First-principles data

Formula; Space group; Case; Method; Remark; Lowest phonon frequency (over a small supercell's wavevectors without the translations, negative if imaginary, at 7.5% tensile strain) [THz]
PtAl2; Fm-3m; fluorite-type structure, in tension along [211], other stresses relaxed; r2SCAN; past the first instability in r2SCAN; -0.85